Simulation summary

When atomic F adsorbed on bare C54-TiSi2(001) (coverage of 0.64 nm⁻²) is calculated with RPBE (remark: not checked against measurements; the thin slab distorts; the surface is metastable, as it has a lower form), the ΔE$_{ads}$ (negative means binding) is -5.40 eV and the adsorption energy E$_{ads}$, with ½ E(F$_2$) as the adsorbate reference is -4.42 eV.

We ran rev-vdW-DF2//r²SCAN+rVV10 on EtOH adsorbed on amorphous SiO2 with 4.1 F per nm² (associative (non-dissociative) adsorption at 0.69 nm⁻²) (remark: not checked against measurements; one small patch, and a learned potential made the glass; the surface is metastable, as it has a lower form) and found that its ΔE$_{ads}$ (negative means binding) is -0.45 eV.

We ran r²SCAN+rVV10 on In(NMe2)3 adsorbed on hydroxylated α-Al2O3(0001), with 15.3 bridging OH per nm² (associative (non-dissociative) adsorption at 0.73 nm⁻²) (remark: not checked against measurements; counts from the monomer, though the vapour can be largely dimers) and found that its ΔE$_{ads}$ (negative means binding) is -2.33 eV.

We ran HSE06-D3//r²SCAN+rVV10 on GeH$_4$ on pristine cubic (bixbyite) Y$_2$O$_3$(111) (associative (non-dissociative) adsorption at 0.52 nm⁻²) (remark: not checked against measurements) and found that its ΔE$_{ads}$ (negative means binding) is -0.54 eV.

When AlCl₃/Si(111):CH₃, with each top-layer Si bonded to a single CH₃ (molecular adsorbate, areal density 0.87 nm⁻²) is calculated with r²SCAN+rVV10 (remark: not checked against measurements; counts from the monomer, though the vapour can be largely dimers), the ΔE$_{ads}$ (negative means binding) is -0.60 eV.

We ran rev-vdW-DF2 on HfF$_4$ on the bare tungsten (110) surface (associative (non-dissociative) adsorption at 0.88 nm⁻²) (remark: the same calculation in r2SCAN+rVV10 missed its lab check) and found that its ΔE$_{ads}$ (negative means binding) is -1.68 eV.

We ran optB88-vdW//rev-vdW-DF2 on SiI$_3$CH$_2$CHCH$_2$ adsorbed on the Ni/Si-terminated NiSi(111) surface (remark: the same calculation in rev-vdW-DF2 missed its lab check) and found that its binding energy to the surface (negative if bound) is -2.00 eV and its E$_{form}$ using CH$_4$, SiH$_4$, HI and H$_2$ gases as references is -1.29 eV.

When AlH2F adsorbed on Ru(0001) is calculated with RPBE//rev-vdW-DF2 (remark: the same calculation in rev-vdW-DF2 missed its lab check), the binding energy to the surface (negative if bound) is -2.93 eV and the formation energy relative to Al(s), HF(g) and H$_2$(g) is -3.35 eV.

We ran r²SCAN+rVV10 on SiH(NMe2)3 adsorbed on bare anatase TiO2(101) (associative (non-dissociative) adsorption at 0.86 nm⁻²) (remark: not checked against measurements; at best metastable, as a reacted form is lower in r2SCAN+rVV10) and found that its ΔE$_{ads}$ (negative means binding) is -1.49 eV.

When EtI adsorbed on β-Si3N4(0001) with 6.0 F and 6.0 NH per nm² (associative (non-dissociative) adsorption at 0.67 nm⁻²) is calculated with ωB97M-V//r²SCAN+rVV10 (remark: not checked against measurements), the ΔE$_{ads}$ (negative means binding) is -0.48 eV.

We ran RPBE//rev-vdW-DF2 on F adatom on the Mo(110) surface with an initial B areal density of 23.2 nm⁻² (simulation cell of 1.12 nm² in the surface plane) (remark: the same calculation in rev-vdW-DF2 missed its lab check on clean surfaces) and found that its binding energy to the surface (negative if bound) is -4.57 eV and its adsorption energy difference from the bare surface (positive if weaker) is 0.04 eV.

When atomic N adsorbed on hydroxylated monoclinic HfO$_2$(001) (bridging OH: 7.6 nm⁻²) (coverage of 0.95 nm⁻²) is calculated with r²SCAN+rVV10 (remark: not checked against measurements; a bond of the surface opens), the ΔE$_{ads}$ (negative means binding) is -1.59 eV and the adsorption energy E$_{ads}$, with ½ E(N$_2$) as the adsorbate reference is 3.21 eV.

When Al(Me-amd)(CH3)2 adsorbed on Cu(111) (Me-amd: N,N'-dimethylacetamidinate) is calculated with RPBE//rev-vdW-DF2 (remark: the same calculation in rev-vdW-DF2 missed its lab check), the binding energy to the surface (negative if bound) is 1.02 eV and the ΔE$_f$ [Al(s), CH$_4$(g), NH$_3$(g), H$_2$(g) reference] is 6.65 eV.